Simulation summary

crystal; symmetry; theory; result
Al8BaCa3; P3m1; OFR2; E_form -0.3 eV/atom
Mg5Sr; P6/mmm; LDA; near-Fermi-level density of states (DOS, window half-width ≈ 0.2 eV) 0.545 states/eV per atom